Computed values

α-cristobalite SiO2(101) with 4.9 single silanols per nm², etch step (*O)GeF3 + H2O(g) → *OH + GeF3(OH)(g) (H2O breaking the last Ge-O back bond; once the site has reacted with 2 HF; Ge in place of the reacting Si atom; the site also has a dative bond to *OH), 1.63 nm² cell
functional: rev-vdW-DF2//r2SCAN+rVV10
remark: not checked against measurements
adsorption energy before reaction (negative if bound): -0.82 eV
reaction energy (from the separated reactants to the separated products): 0.12 eV
reaction energy (from the separated reactants to the separated products, at the best site found): 0.01 eV
reaction energy (from the separated reactants to the adsorbed products, before desorption): -0.66 eV
desorption energy of the gaseous product: 0.78 eV

Si(110) terminated by one H atom per outermost Si atom, reaction Si-H* + MoO2Cl2 → Si-MoO2Cl* + HCl (ligand exchange on a hydrogen-ended surface), 1.25 nm² surface cell
functional: r2SCAN+rVV10
remark: not checked against measurements
adsorption energy before reaction (negative if bound): -0.34 eV
reaction energy (from the separated reactants to the separated products): 0.81 eV
reaction energy (from the separated reactants to the adsorbed products, before desorption): 0.63 eV
desorption energy of the gaseous product: 0.18 eV